Calculated properties

Compound  Symmetry  Method  in-plane effective electron mass m*e,∥ [mₑ]  Electron effective mass mn* (density of states) [mₑ]  Nc at 300 K [cm⁻³]  Energy separation to the next conduction band [eV]  Effective mass of holes [mₑ]  in-plane hole effective mass [mₑ]
InSBr  P21/c  r²SCAN+rVV10  0.41  0.46  7.8e+18  0.00  1.9  3.6
ordered CdBr1.5Cl0.5  Pm  r²SCAN+rVV10  0.31  0.31  4.3e+18  0.57  1.9  2.9
barium tin oxide (BaSn2O3)  Pca2_1  r²SCAN+rVV10  0.54  2.0  7.3e+19  0.00  1.1  0.82
Br1 I2 In1  P-1  r²SCAN+rVV10  0.86  1.6  4.9e+19  0.59  2.3  2.1
I2 Pd1 Te1  P-1  r²SCAN+rVV10  0.46  0.65  1.3e+19  0.15  0.86  0.74
As1 S1 Se1  C2/m  r²SCAN+rVV10  0.97  0.55  1e+19  1.04  0.56  0.41
C9H4Ag2N2O3  C2/c  r²SCAN+rVV10  0.70  1.8  6.3e+19  0.59  3.0  2.1
ordered ZnBr0.5Cl1.5  Pmm2  r²SCAN+rVV10  0.35  0.36  5.5e+18  1.17  1.4  0.96